trigonal Al5GaP5N (P3m1) was studied in PET-OMat-S (machine-learned potential), where its elastic constant C44 equals 40.16 GPa, its Poisson's ratio (Hill average) equals 0.291, its Vickers hardness (empirical estimate) equals 6.397 GPa, its longitudinal speed of sound in a polycrystal equals 7.303 km/s, its transverse speed of sound in a polycrystal equals 3.962 km/s and its elastic Debye temperature equals 491.9 K.

Within SevenNet-0 (machine-learned potential), rhombohedral CuCo9WTa (R3m) is found to have an elastic constant C44 of 54.45 GPa, a Poisson's ratio (Hill average) of 0.375, a longitudinal speed of sound in a polycrystal of 5.104 km/s, a transverse speed of sound in a polycrystal of 2.281 km/s and an elastic Debye temperature of 336.1 K.